* orthorhombic Mn2FePtCu4 (space group Pmm2): GGA-PBE electronic density of states near the Fermi level (within about 0.2 eV) 0.571 states/eV per atom, electron spin polarization in an energy window around E_F -25.69 %, maximum site-projected spin moment 3.635 μ_B
* monoclinic Pd3Bi2S2 (space group C2/m): SevenNet-0 (machine-learned potential) formation energy from the elements -0.37 eV atom⁻¹